{"compound": "monoclinic HfO2", "space_group": "P21/c", "system": "Zr on Hf's site next to a vacancy of O, charge -1, spin 1/2, on the O site with 4 Hf at a mean 2.20 Å, about C1 symmetry, nucleus: Hf with 7 O at 2.05 to 2.26 Å, 3.41 Å from the atom with the most spin", "method": "PBEsol on HSE06 geometries", "remark": "hardly checked against measurements for such a metal; the orbital term is left out, and may be large; the isotropic part lacks core polarization", "isotropic ¹⁷⁷Hf hyperfine coupling a [MHz]": 9.04, "axial ¹⁷⁷Hf hyperfine coupling b (A∥ = a + 2b) [MHz]": -0.23}